Simulation summary

Formula, System, Theory, Remark, Result
α-cristobalite SiO2(101) with 4.9 single silanols per nm², "F atom (in F4W; bonded to W; accepting an H bond from O; one of 2 alike) of the adsorbed product of the step O-H* + O-WF5* → (O)2WF4* + HF (earlier: WF6 binds at O-H and loses F as HF), coverage 0.61 per nm²", r2SCAN on r2SCAN+rVV10 geometries, the product may have lower forms, Bader charge of F (ground state) -0.63 e
an extra F atom in amorphous Ta50C25N25, "in one cell, at the most stable site, with nearby atoms Ta 2.08, Ta 2.14, Ta 2.50, Ta 2.65 Å away", r2SCAN, a learned potential made the glass, Bader charge of F -0.82 e; rough partial volume of F 8.9 Å³; largest displacement of a host atom (one of N) 0.52 Å